DFT results

formula	space group	method	G-modulus [GPa]	Young's modulus [GPa]
PtRh₅Hf₂B	P4/mmm, No. 123	r²SCAN	111	290
Bi₄Ba₃	Fdd2, No. 43	r2SCAN+rVV10	12	32
Ir₂CrO₆	P4₂/mnm, No. 136	r2SCAN+U	112	295
InLa₂N₃	Pnma, No. 62	r²SCAN	61	157